Simulation summary

crystal, space group, system, method, remark, result
one N atom replacing one O atom in amorphous In-Ga-Zn oxide (In:Ga:Zn atomic ratio 3:1:2), -, "threefold O site in the pristine host with Ga at 1.80 Å and In at 2.07 and 2.24 Å, E_F = E_C, ½N2 and ½O2 as references", DFT (r2SCAN), "a learned potential made the glass; not checked against measurements, and a related check on crystals missed; a single hole may be bound too weakly; one site in one model", E_f (q = 0) 4.56 eV
first transition state in the aqueous cleavage of the Si-N bond of Si(OH)2-NH in the ring Si(OH)2NH(SiH2NH)2 (a cluster model of silicon nitride) by H3PO4, -, "3 further explicit waters, etchant at 1 mol/L, associative path; at this point: Si-O forms", B3LYP-D4/C-PCM, -, distance between the central Si and the leaving N 1.710 Å; imaginary frequency magnitude 55 cm^-1; bond-forming Si–O distance 2.517 Å; attack angle relative to the bond to the leaving group 84 °
"the aqueous conversion of [Ni(HO2)2(H2O)4] (octahedral, triplet, ligand bound by 2 O, protonated at O ×2) to [Ni(HO2)2(H2O)3] (square pyramidal, triplet, ligand bound by 2 O, protonated at O ×2)", -, "balanced by liquid water; ligand, in any protonation state: peroxide", r2SCAN-D4/SMD//B3LYP-D4 with no outer waters, not checked against measurements, change in standard Gibbs free energy at 25 °C 9.7 kJ mol⁻¹
subsurface interstitial N under the Rh(111) surface, -, "1.8 N atoms/nm², most stable site up to 2.15 Å deep", RPBE on rescaled rev-vdW-DF2 geometries, the same calculation in rev-vdW-DF2 missed its lab check on pure metals, absorption energy of N relative to NH3(g) − 3/2 H2(g) (negative = exothermic) 2.06 eV; energy with respect to surface-adsorbed N 1.38 eV
bond-switching model of amorphous SiO2 at normal density, -, "one H2O molecule, at the minimum-energy site of one simulation cell, centre 2.67 Å from the closest atom of the guest-free glass, closest contact H···O = 1.87 Å", r2SCAN+rVV10, not checked against measurements; the glass is a bond-switching model, "binding energy of the dissolved species in the host (free gas as zero, negative if bound) -0.61 eV; zero-point vibrational energy (ZPVE) correction to the solution energy 0.10 eV"
polar Pca2₁ phase of Hf0.5Zr0.5O2 with 3.12 cat.% Al and F on 1.56% of anion sites, -, "zero pressure, single Zr16Hf15AlO63F SQS realization, uniform (no nucleation or domain walls) switching via Pbcm with through-plane O displacement past the cations", r2SCAN+rVV10, this method missed its lab check; real films switch at far lower fields, "E_c (intrinsic, max. path slope, forward) 13.5 MV/cm; intrinsic coercive field for backward switching, from the steepest slope of the energy path 13.4 MV/cm"
Ca4Ni4Ge3, Cmcm, r2SCAN-optimized geometry with lattice parameters a < b < c, r2SCAN with spin–orbit coupling + Boltzmann transport with a constant mean free path, the same calculation in r2SCAN missed its lab check; so anisotropic that a polycrystal's value can lie far from the mean, effective carrier density derived from the magnitude of the averaged Hall coefficient at 295 K 1.02 ×10²² cm⁻³; 295 K Hall mobility per nm of MFP 2.82 cm²/Vs
gaseous IrOBr, -, name: bromooxoiridium, ωB97M-V//ωB97X-D3(BJ), a ground state's spin is unsure, energy of the optimised anion relative to the vertically formed anion -0.14 eV
Nb in place of Ti at the 180° domain wall on (100) in tetragonal BaTiO3, -, "with a and b clamped to SrTiO3, charge +1, defect at (0.5, 0.5, 0.5) of the non-polar parent's cell, one defect per 65 Å² of wall, wall moving held flat", PBEsol on r2SCAN+rVV10 geometries, "not checked against measurements; uncorrected for its images' field, which can attract the wall", "energy barrier for the DW to step through the point defect, easy direction of motion 0.229 eV; barrier to the wall stepping through the defect in the less favorable direction 0.229 eV; E_a for domain-wall motion past the defect (overall, easy direction) 0.311 eV; overall energy barrier for the domain wall to pass the defect, harder direction 0.311 eV"
W(110) (clean surface), -, "reaction MoO2Cl2 → MoOCl2* + O* at a full inhibitor layer of pyridine (bound by pyridine → C5H4N* + ½ H2; 4.7 per nm²), less one molecule per cell,, surface cell area 1.48 nm², p = 10 Pa", transition-state theory on optB88-vdW//r2SCAN+rVV10, "not checked against measurements; from a constrained structure, not a true saddle; its electronic state is in doubt; the inhibitors move aside, over an unknown barrier; the rate leaves out the wait in a deeper state, so may be far too fast; the top may be a constrained point on the way into the layer; with estimated vibrations", "common logarithm of the net per-site reaction rate in s⁻¹ at 250 °C, competition from other reactions ignored 4.2; common logarithm of the net per-site reaction rate in s⁻¹ at 400 °C, competition from other reactions ignored 4.2; common logarithm of the net per-site reaction rate in s⁻¹ at 550 °C, competition from other reactions ignored 4.1"
amorphous InGaZnO4 with a surface OH concentration of 6.9 per nm², -, "reaction O-TiCl3* + H2O → O-TiCl2(OH)* + HCl (co-reactant's ligand exchange; following O-H* + TiCl4 → O-TiCl3* + HCl; the grafted Ti is bonded to one O and one OH of the surface), lateral cell area of 1.16 nm²", rev-vdW-DF2//r2SCAN+rVV10, r2SCAN+rVV10 missed its lab check on barriers; one patch of a glass that a learned potential made, "transition-state energy relative to the adsorbed state 0.56 eV; E_TS relative to separated reactants -0.14 eV; reverse barrier height with respect to the products in their adsorbed state 0.17 eV; max(E_j − E_i) over all states i and later states j of the reaction path, including the desorbed state 0.74 eV"
Mo, Im-3m, "Al-C pair (Al on Mo's site and interstitial C), 108-site supercell, 3.53 Å apart, sharing 2 host neighbours, C beside 6 Mo", RPBE on rescaled r2SCAN geometries, "not checked against measurements; the interaction reaches far, so further shells and periodic images may matter", "E_bind (> 0 attractive, < 0 repulsive) 0.137 eV"
amorphous Ga2O3, -, "Ga atom (neighbours O at 1.84, 1.85, 1.86 and 1.87 Å; nearest metal Ga at 2.93 Å; 2.75 Å from the defect) at interstitial H (charge 0; as H on metal; nearest metals Ga at 1.8 Å, Ga at 2.3 Å, Ga at 2.7 Å, Ga at 3.0 Å and Ga at 3.0 Å)", DFT (r2SCAN), a learned potential made the glass; this method's Ga and In couplings were 30 to 70% too small in two measured radicals; the isotropic part lacks core polarization; this form is never the stable one in HSE06, Fermi contact term of the ⁶⁹Ga nucleus -50.1 MHz; ⁶⁹Ga hyperfine tensor eigenvalue closest to zero -46.1 MHz; ⁶⁹Ga HFC tensor principal value of intermediate magnitude -50.6 MHz; principal ⁶⁹Ga HFCC (largest in magnitude) -53.5 MHz
nitrogen adatom on the clean MgO (100) surface, -, adsorbate surface density 0.71 × 10¹⁸ m⁻², r2SCAN+rVV10, -, "total Bader charge summed over the adsorbate atoms, net of nuclear charge -0.67 e; change in vacuum level on adsorption 0.31 eV; absolute value of the Hirshfeld magnetic moment on the adsorbate 0.73 μ_B"
copper, Fm-3m, "F_Cu–S_Cu defect pair, separated by 3.02 Å, their lattice sites by 3.57 Å, 4 host atoms adjacent to both, 108-site supercell", DFT (r2SCAN), -, relaxation volume change ΔV_rel on pairing 0.6 Å^3; largest shift in position of any host atom 0.10 Å; Bader charge on F -0.76 e; nearest F–Cu separation 2.21 Å; off-center displacement of F 0.63 Å; Bader charge on S -0.77 e
"aqueous oxidation of the Si-Si bond of SiF-Si at a corner of a ten-atom cage cut from silicon and capped with H, as on a (111) face (a cluster model of silicon) by peracetic acid", -, "3 additional explicit water molecules, 1 M etchant, stepwise oxidation", ωB97M-V/SMD//B3LYP-D4, this method missed its lab check, "electronic energy of the pre-reaction complex with respect to the separated reactants -34.4 kJ mol⁻¹; TS1 electronic energy relative to infinitely separated reactants (Si-O bond forming, H transferring) 9.8 kJ mol⁻¹; electronic energy of the intermediate (IM, adduct) relative to the separated-reactant asymptote 6.7 kJ mol⁻¹; electronic energy of the second transition state relative to the separated reactants (Si-O forms, Si-Si breaks, O-O breaks and H transfer) 29.7 kJ/mol; electronic energy of the post-reaction complex with respect to the separated reactants -539.5 kJ mol⁻¹"
gaseous NiCl2(PH3), -, name: dichloro(phosphine)nickel, B2GP-PLYP-D3(BJ)//ωB97X-D3(BJ), not checked against measurements; an electronic state is unsure, IE_v 10.04 eV
titanium disilicide, Fddd, Co incorporated on the Ti sublattice, optB86b-vdW on r2SCAN geometries, not checked against measurements, solution energy of Co relative to bulk Co and bulk Ti 1.76 eV
hexagonal lanthanum(III) oxide, -, "defect pair of Al incorporated on the La sublattice and an O vacancy defect, global-minimum configuration found for each charge state", DD-r2SCAN, its two charges lie on unlike sites or axes; not checked against measurements, "charge-state transition level (+/0) referenced to the VBM 4.99 eV; shift per unit pressure of the (+1/0) defect level measured from the valence band edge, E_T − E_V 6 meV/GPa; pressure coefficient of E_C − ε(+1/0) -3 meV/GPa"
3R-MoS2, R3m, In on Mo's site, r2SCAN+rVV10 with HSE06 band edges, such peaks were too low in GaN; this method missed its lab check on levels, vertical emission energy for radiative electron capture by the 0 state 0.90 eV
Al3Sc, Pm-3m, "Ga on Al's site at the antiphase boundary on (111), with a shift of 1/2[1-10]", PBEsol on rescaled r2SCAN geometries (VASP), not checked against measurements, "segregation energy at the site closest to the fault plane (negative = bound) 0.004 eV; ΔE_seg (most favorable site near the fault, negative = segregation favored) -0.025 eV"
amorphous In2O3, -, "O atom (bonded to 4 In; 2.28 Å from the defect) at interstitial H (charge +1; as a hydroxyl; nearest metals In at 2.5 Å, In at 2.5 Å, In at 2.6 Å, In at 2.7 Å and In at 2.8 Å)", DFT (r2SCAN), "not checked against measurements; a learned potential made the glass; without the cell's charged background, about 0.2 eV higher per unit of positive charge; with the core hole its sign may differ", "O 1s BE shift (initial state only) vs. mean O BE of the defect-free film -0.16 eV; O 1s BE shift (initial state only, same atom, defective minus pristine) 0.04 eV"
gas-phase dissociative electron attachment e⁻ + SiF3(OPh) → SiF3⁻ + OPh, -, -, PBE0-D3(BJ)//ωB97X-D3(BJ), not checked against measurements, thermochemical onset at 0 K 2.04 eV
Cu + Ba system (two neutral atoms in free space), -, "lowest-lying state found, unrestricted orbitals", scalar-relativistic ωB97M-V, unlike r2SCAN's, N_α − N_β at R = 0.7 Å 1